First-principles data

Within B3PW91, AlIn<sub>3</sub>O<sub>4</sub> (space group Amm2) is found to have an enthalpy of mixing ΔH<sub>mix</sub> from the I4/mmm end members InO and AlO of -17.37 meV atom⁻¹. a (110)-oriented Hf<sub>2</sub>ZrNi surface (space group P4/mmm) (slab thickness = 4.5 Å) was studied in mBEEF, where its density of states N(E) averaged over approximately E<sub>F</sub> ± 0.2 eV equals 1.097 states/eV per atom. Within r²SCAN, Pd at the Al position (PdAl) in chalcopyrite AgAlS<sub>2</sub> (space group I-42d) (on 1 of 8 sublattice sites) is found to have a total magnetization of the cell of 3 μ_B and a maximum spin magnetic moment on a single atom of 1.020 μ_B. The (100) surface of LaNiRhSn2 (space group P4/nmm) (4.4 Å film) was studied in r2SCAN+rVV10 (remark: doubtful), where its density of states N(E) averaged over approximately E<sub>F</sub> ± 0.2 eV equals 0.841 states/eV per atom.